Formula	Space group	Method	Result
La6Ge2AsSe3	C2/m, no. 12	r²SCAN+rVV10	average La Bader charge 1.61 e; average Ge Bader charge -1.86 e; average As Bader charge -1.74 e; average Se Bader charge -1.40 e
LiNpVO6	P-1, no. 2	r²SCAN+U	average Li Bader charge 0.92 e; average Np Bader charge 2.92 e; average V Bader charge 2.30 e; average O Bader charge -1.02 e
Sc6Cu2O	P2_1/c, no. 14	r²SCAN	average Sc Bader charge 1.31 e; average Cu Bader charge -2.81 e; average O Bader charge -1.56 e
CoSeO3·H2O	P2_1/c, no. 14	r²SCAN+U+rVV10	average Co Bader charge 1.46 e; average H Bader charge 0.63 e; average Se Bader charge 2.04 e; average O Bader charge -1.19 e
AsPO5	P212121	r²SCAN	average As Bader charge 3.04 e; average P Bader charge 3.90 e; average O Bader charge -1.39 e
SnAsTe3	R3m	r²SCAN+rVV10	average Sn Bader charge 0.72 e; average As Bader charge 0.19 e; average Te Bader charge -0.30 e
C32H28N4NiO8	P-1	r²SCAN+rVV10	average N Bader charge -1.32 e; average H Bader charge 0.19 e; average Ni Bader charge 1.33 e; average C Bader charge 0.27 e; average O Bader charge -1.26 e
RbSbP2S6	P2_1, no. 4	r²SCAN+rVV10	average Rb Bader charge 0.84 e; average Sb Bader charge 1.34 e; average P Bader charge 1.37 e; average S Bader charge -0.82 e
Zr3Ga5	Cmcm, no. 63	r²SCAN	average Zr Bader charge 1.34 e; average Ga Bader charge -0.80 e
Cs2SeS4	C2/m, no. 12	r²SCAN+rVV10	average Cs Bader charge 0.81 e; average Se Bader charge 0.17 e; average S Bader charge -0.45 e
Au4ZnAl2	Pbam, no. 55	r²SCAN	average Au Bader charge -1.11 e; average Zn Bader charge 0.63 e; average Al Bader charge 1.90 e
MgPSe2S	C2/m, no. 12	r²SCAN+rVV10	average Mg Bader charge 1.68 e; average P Bader charge 0.70 e; average Se Bader charge -0.69 e; average S Bader charge -1.00 e
Ta4Nb2C3As3	C2/c, no. 15	r²SCAN	average Ta Bader charge 1.64 e; average Nb Bader charge 1.44 e; average C Bader charge -1.96 e; average As Bader charge -1.18 e
Mg3NiPd2	P-3m1, no. 164	r²SCAN	average Mg Bader charge 1.58 e; average Ni Bader charge -1.22 e; average Pd Bader charge -1.76 e
Tl3IClF	P2_1/m, no. 11	r²SCAN+rVV10	average Tl Bader charge 0.70 e; average I Bader charge -0.59 e; average Cl Bader charge -0.72 e; average F Bader charge -0.80 e
NiCuAu6	I4/mmm, no. 139	r²SCAN	average Ni Bader charge 0.35 e; average Cu Bader charge 0.41 e; average Au Bader charge -0.13 e